First-principles data

formula  symmetry  theory  cell volume per atom [A^3/atom]
TcNiSi₂  P4/mmm  DFT (r2SCAN)  12